Simulation summary

At the PBEsol level, VCoSi (space group F-43m) (under biaxial strain of -3% in the (001) plane) shows a hole conductivity effective mass (directional harmonic mean) of 0.622 m₀, a strain energy per atom of 28.69 meV atom⁻¹ and an avg. in-plane stress (+ = tension) of -12.18 GPa.
At the PBE level, zincblende SiC shows a total-energy difference E − E_P63mc of 0.66 meV atom⁻¹.
According to PBEsol, LaRu3As2 (space group P6/mmm) (-0.8% biaxial strain in the (0001) plane) has a density of states N(E) averaged over approximately EF ± 0.2 eV of 0.654 states/eV per atom and an avg. in-plane stress (+ = tension) of -2.214 GPa.
At the r2SCAN level, Tl3Al (space group P-6m2) (remark: doubtful) shows a density of states N(E) averaged over approximately EF ± 0.2 eV of 0.314 states/eV per atom.
According to r2SCAN, Ge5Si9 (space group C2) has a hole conductivity effective mass (directional harmonic mean) of 0.179 m₀.
At the PET-MAD-S 1.6 (machine-learned potential) level, Sb (space group Pm-3m) shows an incompressibility of 53 GPa. Experiment gives Sb (R-3m) a bulk modulus of 38.3 GPa (298 K, isothermal).
According to LAK, L11 NiCu (space group R-3m) has an average vF of 3.594 10⁵ m/s.
According to CHGNet 0.3.0 (machine-learned potential), MgZnTe2 (space group P3m1) has a mean atomic volume of 31.9 Å³/atom.
According to GFN1-xTB (tight binding), GeSi3 (space group P3m1) ((0001) in-plane biaxial strain of +3%, no out-of-plane cell relaxation) has a hole conductivity effective mass (directional harmonic mean) of 0.297 m₀, a strain energy per atom of 22.07 meV atom⁻¹ and an avg. in-plane stress (+ = tension) of 4.717 GPa.
At the HSE06@PBE level, B2 RbCl (under biaxial strain of -1% in the (110) plane) shows a theoretical energy gap of 6.48 eV. In the lab, unstrained RbCl (NaCl structure, Fm-3m) shows a band gap of 8.35 eV.
According to WC, Fe3NiB4 (space group Pm) (+2.4% biaxial strain in the (010) plane) has a net magnetization of 0.34 μB/atom.
According to PBEsol, HfTiGe2Si2 (space group C2) (+2.4% biaxial strain in the (001) plane) has a density of states N(E) averaged over approximately EF ± 0.2 eV of 0.346 states/eV per atom, a strain energy per atom of 15.41 meV atom⁻¹ and an avg. in-plane stress (+ = tension) of 6.332 GPa.